With DFT-r2SCAN, we obtain for Al<sub>5</sub>NiPtRu<sub>3</sub> in P4mm (+3% shear, axes [001] and [100]) a DOS within ~0.2 eV of E<sub>F</sub> of 0.378 states/eV per atom, a strain energy of 4.229 meV/atom and a shear stress component of 3.441 GPa.